According to DFT-r2SCAN, HfCuAl intermetallic (Imm2) has a magnitude of the Al quadrupole coupling constant of 8.48 MHz and a highest nuclear quadrupole resonance frequency of aluminum of 2.54 MHz. According to DFT-r2SCAN, lanthanum bismuth oxide (LaBi$_2$O$_6$) (P$\bar{3}$1m) has a magnitude of the Bi quadrupole coupling constant of 131 MHz, a highest nuclear quadrupole resonance frequency of bismuth of 21.8 MHz, an oxygen electric field gradient (V$_{zz}$) of 9.82 ×10²¹ V/m², an EFG asymmetry (O) of 0.83, a magnitude of the O quadrupole coupling constant of 6.08 MHz and a highest nuclear quadrupole resonance frequency of oxygen of 1.65 MHz. According to r2SCAN+rVV10, rubidium bismuth zinc sulfide (RbBiZnS$_3$) (P2$_1$/m) has a magnitude of the Bi quadrupole coupling constant of 167 MHz, a highest nuclear quadrupole resonance frequency of bismuth of 27.7 MHz, a zinc electric field gradient (V$_{zz}$) of 2.21 ×10²¹ V/m², an EFG asymmetry (Zn) of 0.95, a magnitude of the Zn quadrupole coupling constant of 6.51 MHz and a highest nuclear quadrupole resonance frequency of zinc of 1.73 MHz. At the r2SCAN+U level, holmium chromium oxide (HoCrO$_4$) (I4$_1$22) shows a magnitude of the O quadrupole coupling constant of 2.62 MHz and a highest nuclear quadrupole resonance frequency of oxygen of 0.695 MHz. At the DFT-r2SCAN level, ZrAsH (P-6m2) shows a magnitude of the As quadrupole coupling constant of 10.9 MHz, a highest nuclear quadrupole resonance frequency of arsenic of 5.45 MHz, a hydrogen electric field gradient (V$_{zz}$) of -0.61 ×10²¹ V/m², an EFG asymmetry (H) of 0.00, a magnitude of the H quadrupole coupling constant of 0.042 MHz and a highest nuclear quadrupole resonance frequency of hydrogen of 0.032 MHz. At the r2SCAN+rVV10 level, barium palladium bismuth antimonide (Ba$_2$Pd$_4$Bi$_3$Sb) (P$\bar{4}$m2) shows a magnitude of the Sb quadrupole coupling constant of 232 MHz and a highest nuclear quadrupole resonance frequency of antimony of 69.7 MHz. At the r2SCAN+U level, sodium calcium molybdenum fluoride (NaCaMoF$_6$) (P$\bar{3}$1c) shows a magnitude of the Ca quadrupole coupling constant of 3.23 MHz, a highest nuclear quadrupole resonance frequency of calcium of 0.692 MHz, a molybdenum electric field gradient (V$_{zz}$) of 2.76 ×10²¹ V/m², an EFG asymmetry (Mo) of 0.00, a magnitude of the Mo quadrupole coupling constant of 1.47 MHz and a highest nuclear quadrupole resonance frequency of molybdenum of 0.441 MHz. At the r2SCAN+rVV10 level, potassium lithium scandium chloride (KLiScCl$_5$) (C2/c) shows a magnitude of the Li quadrupole coupling constant of 0.037 MHz, a highest nuclear quadrupole resonance frequency of lithium of 0.019 MHz, a scandium electric field gradient (V$_{zz}$) of 1.69 ×10²¹ V/m², an EFG asymmetry (Sc) of 0.10, a magnitude of the Sc quadrupole coupling constant of 9.00 MHz and a highest nuclear quadrupole resonance frequency of scandium of 1.93 MHz. According to DFT-r2SCAN, K$_2$H$_2$Se (C2/c) has a magnitude of the H quadrupole coupling constant of 0.211 MHz, a highest nuclear quadrupole resonance frequency of hydrogen of 0.158 MHz, a selenium electric field gradient (V$_{zz}$) of -0.80 ×10²¹ V/m² and an EFG asymmetry (Se) of 0.14. According to DFT-r2SCAN, Y$_2$GeRuO$_8$ (C2) has a magnitude of the Ru quadrupole coupling constant of 150 MHz and a highest nuclear quadrupole resonance frequency of ruthenium of 44.7 MHz. At the r2SCAN+rVV10 level, Zn4AsPI2 (I-4) shows a magnitude of the As quadrupole coupling constant of 8.00 MHz, a highest nuclear quadrupole resonance frequency of arsenic of 4.00 MHz, a phosphorus electric field gradient (V$_{zz}$) of 0.36 ×10²¹ V/m² and an EFG asymmetry (P) of 0.00. At the DFT-r2SCAN level, MgPt2Zn2 (P4/mbm) shows a magnitude of the Zn quadrupole coupling constant of 10.9 MHz and a highest nuclear quadrupole resonance frequency of zinc of 3.24 MHz. At the r2SCAN+rVV10 level, C$_4$H$_2$O$_4$N$_2$ (P2$_1$/c) shows a magnitude of the N quadrupole coupling constant of 2.56 MHz and a highest nuclear quadrupole resonance frequency of nitrogen of 2.21 MHz. At the DFT-r2SCAN level, La$_2$H$_2$TeSe (P$\bar{3}$m1) shows a magnitude of the H quadrupole coupling constant of 0.024 MHz, a highest nuclear quadrupole resonance frequency of hydrogen of 0.018 MHz, a tellurium electric field gradient (V$_{zz}$) of 7.62 ×10²¹ V/m², an EFG asymmetry (Te) of 0.00, a selenium electric field gradient (V$_{zz}$) of 2.37 ×10²¹ V/m² and an EFG asymmetry (Se) of 0.00. According to DFT-r2SCAN, lanthanum palladium germanide (La$_5$Pd$_2$Ge$_2$) (Cmce) has a magnitude of the Ge quadrupole coupling constant of 46.4 MHz and a highest nuclear quadrupole resonance frequency of germanium of 7.65 MHz. At the DFT-r2SCAN level, barium lanthanum zirconium oxide (Ba$_2$LaZrO$_6$) (C2/m) shows a magnitude of the La quadrupole coupling constant of 16.5 MHz, a highest nuclear quadrupole resonance frequency of lanthanum of 3.47 MHz, a zirconium electric field gradient (V$_{zz}$) of -1.62 ×10²¹ V/m², an EFG asymmetry (Zr) of 0.50, a magnitude of the Zr quadrupole coupling constant of 6.90 MHz and a highest nuclear quadrupole resonance frequency of zirconium of 1.98 MHz. At the DFT-r2SCAN level, Eu$_2$BN$_2$Br (R$\bar{3}$m) shows a magnitude of the B quadrupole coupling constant of 3.46 MHz, a highest nuclear quadrupole resonance frequency of boron of 1.73 MHz, a nitrogen electric field gradient (V$_{zz}$) of -0.43 ×10²¹ V/m², an EFG asymmetry (N) of 0.00, a magnitude of the N quadrupole coupling constant of 0.212 MHz and a highest nuclear quadrupole resonance frequency of nitrogen of 0.159 MHz. According to r2SCAN+rVV10, barium arsenide (Ba$_3$As$_2$) (R$\bar{3}$c) has a magnitude of the As quadrupole coupling constant of 13.7 MHz and a highest nuclear quadrupole resonance frequency of arsenic of 6.83 MHz. At the DFT-r2SCAN level, lanthanum magnesium silicide (LaMg$_2$Si$_2$) (I4/mmm) shows a magnitude of the Mg quadrupole coupling constant of 2.10 MHz, a highest nuclear quadrupole resonance frequency of magnesium of 0.631 MHz, a silicon electric field gradient (V$_{zz}$) of 3.50 ×10²¹ V/m² and an EFG asymmetry (Si) of 0.00. At the r2SCAN+rVV10 level, La$_8$Ge$_3$Te$_4$S (R$\bar{3}$m) shows a magnitude of the S quadrupole coupling constant of 0.669 MHz and a highest nuclear quadrupole resonance frequency of sulfur of 0.335 MHz. At the DFT-r2SCAN level, ordered Hg$_{0.5}$Cd$_{0.5}$Se$_2$C$_2$N$_2$ (I$\bar{4}$) shows a magnitude of the N quadrupole coupling constant of 1.72 MHz, a highest nuclear quadrupole resonance frequency of nitrogen of 1.50 MHz, a selenium electric field gradient (V$_{zz}$) of 53.3 ×10²¹ V/m² and an EFG asymmetry (Se) of 0.63. According to DFT-r2SCAN, Sc$_4$Ni$_2$PtZn intermetallic (R$\bar{3}$m) has a magnitude of the Zn quadrupole coupling constant of 2.04 MHz and a highest nuclear quadrupole resonance frequency of zinc of 0.612 MHz. According to DFT-r2SCAN, BaCa$_2$Pt$_2$ intermetallic (I4/mmm) has a magnitude of the Ca quadrupole coupling constant of 0.319 MHz and a highest nuclear quadrupole resonance frequency of calcium of 0.068 MHz. At the DFT-r2SCAN level, Mg$_4$NiCu intermetallic (P4/mcc) shows a magnitude of the Ni quadrupole coupling constant of 18.7 MHz, a highest nuclear quadrupole resonance frequency of nickel of 9.34 MHz, a copper electric field gradient (V$_{zz}$) of -3.89 ×10²¹ V/m², an EFG asymmetry (Cu) of 0.00, a magnitude of the Cu quadrupole coupling constant of 20.7 MHz and a highest nuclear quadrupole resonance frequency of copper of 10.3 MHz.